{"formula": "w-BN", "sg": "P63mc", "case": "-3.6% biaxial strain in the (10-10) plane", "xc": "DFT-r2SCAN", "strain energy E_s [meV per atom]": 55.98, "mean in-plane stress (negative in compression) [GPa]": -44.39}
{"formula": "GaAlSb2", "sg": "P-4m2, tetragonal", "case": "biaxial ε_∥ = +2.25%, (001) plane", "xc": "PET-OMat-S+D3(BJ) (machine-learned potential)", "strain energy E_s [meV per atom]": 6.865, "mean in-plane stress (negative in compression) [GPa]": 1.675}
{"formula": "ZnSiN2", "sg": "P3m1, trigonal", "case": "biaxial ε_∥ = +1%, (0001) plane", "xc": "PET-OMat-S (machine-learned potential)", "strain energy E_s [meV per atom]": 2.416, "mean in-plane stress (negative in compression) [GPa]": 3.547}
{"formula": "alpha-GeTe", "sg": "R3m, rhombohedral", "case": "biaxial ε_∥ = +0.8%, (0001) plane", "xc": "MACE-MPA-0 (machine-learned potential)", "strain energy E_s [meV per atom]": 0.777, "mean in-plane stress (negative in compression) [GPa]": 0.544}